r²SCAN predicts that V4CrFe [#123] has a C12 of 59.7 GPa and a C44 of 58.8 GPa. r²SCAN + spin-orbit coupling gives FeBO3 [#194] a MAE/V of 0.036 MJ/m³ and a magnetic anisotropy ΔE of 0.013 meV per magnetic atom. r²SCAN+rVV10 shifted to the HSE06 gap gives HgICl2 [#2] a n∞ of 3.36 and a n(589 nm) of 1.32. r²SCAN + spin-orbit coupling predicts that PdPt3Cu2 [#164] has a MAE/V of -0.94 MJ/m³ and a magnetic anisotropy ΔE of -0.50 meV per magnetic atom. r²SCAN+rVV10 with HSE06 band edges predicts that a Nd2O2Se(0001) (P-3m1)/BiSe2(10-1) (C2/m) heterostructure (remark: 4f levels left out) has a valence band offset of Nd2O2Se with respect to BiSe2 of 0.16 eV and a conduction band offset of Nd2O2Se with respect to BiSe2 of 2.44 eV. r²SCAN + spin-orbit coupling predicts that Fe14RhIr [#123] has a Rh orbital magnetic moment (spin quantization axis along c) of 0.056 μ_B, an Ir orbital magnetic moment (spin quantization axis along c) of 0.060 μ_B, an orbital moment μL of Rh for spins parallel to the a axis of 0.051 μ_B and an orbital moment μL of Ir for spins parallel to the a axis of 0.057 μ_B. r²SCAN+rVV10 gives Th2OsI2 [R-3m] an EFG tensor eigenvalue Vzz for Os of -17.7 ×10²¹ V/m² and an EFG asymmetry parameter η at the Os site of 0.00. r²SCAN gives CuGaSe2 [#156] a root-mean-square displacement of Cu along one axis at 0 K of 0.054 Å, a root-mean-square displacement of Ga along one axis at 0 K of 0.045 Å and a root-mean-square displacement of Se along one axis at 0 K of 0.043 Å. r²SCAN predicts that Pd3Pt2Zn2 [#12] has an EFG tensor eigenvalue Vzz for Pt of -5.51 ×10²¹ V/m² and an EFG asymmetry parameter η at the Pt site of 0.33. r²SCAN + spin-orbit coupling gives Co4IrGa5 [#123] a MAE/V of 0.31 MJ/m³ and a magnetic anisotropy ΔE of 0.058 meV per magnetic atom. r²SCAN + spin-orbit coupling gives Co3Rh5 [#65] a MAE/V of 0.74 MJ/m³, a magnetic anisotropy ΔE of 0.16 meV per magnetic atom, a μ₀H_K of 1.7 T, a magnetic hardness parameter √(K/(μ₀M_s²)) of 0.88 and a theoretical maximum energy product of 239 kJ/m³. r²SCAN + spin-orbit coupling predicts that CrMn5Fe2 [#139] has a Cr orbital magnetic moment (spin quantization axis along c) of -0.018 μ_B, a Fe orbital magnetic moment (spin quantization axis along c) of 0.032 μ_B, an orbital moment μL of Cr for spins parallel to the a axis of -0.017 μ_B and an orbital moment μL of Fe for spins parallel to the a axis of 0.048 μ_B. r²SCAN+rVV10 predicts that K2SrPaTe4 [#10] has a magnetic moment per atom of 0.00 Bohr magnetons per atom. r²SCAN + spin-orbit coupling predicts that FeRhAl2 [#123] has a Fe orbital magnetic moment (spin quantization axis along c) of 0.046 μ_B and an orbital moment μL of Fe for spins parallel to the a axis of 0.044 μ_B. r²SCAN predicts that Sc6ZnBi2 [#189] has a Curie temperature of 580 K, a spin-wave stiffness constant D of 475 meV Å² and a micromagnetic exchange stiffness of 5.4 pJ/m. r²SCAN+rVV10 gives BaSrIr [P21/m] an E_above_hull of 36 meV/atom, an atomisation energy per atom of 4.12 eV/atom, a density of states at the Fermi level of 0.65 per eV per atom, a band value of the electronic specific heat coefficient of 4.56 mJ/(mol K²) and a D_calc of 5.80 g/cm3.